Computed values

Compound & Case & Method & Remark & Initial state (IS) energy with the noninteracting neutral passivated defect and HF gas molecule as the reference [eV] \\
\hline
Si•(Si₂Ge) dangling bond near the SiO2/Si0.5Ge0.5(001) interface with the Si0.5Ge0.5 held to the Si in-plane lattice & 0.8 Å into the Si0.5Ge0.5 from interface 2, total charge 0, reaction: Si-H + HF → Si-F + H2 & RPBE & one path at one site in one model; the reactants have a lower arrangement; not checked against measurements & 0.51 \\